DFT results

Pt5S5Se4Te (space group P3m1, no. 156), neutral Pt vacancy (site 5 of 5), relative to the pure elements, supercell of 45 atoms / rVV10 / energy of formation 2.79 eV